formula, space group, theory, remark, energy to give off F2 [eV per molecule]
MnAlF₇, Pmmn, r2SCAN+U, the crystal is unstable, 1.72
PbBeF₆, P2₁/m, DFT-r2SCAN, the crystal is unstable, 1.62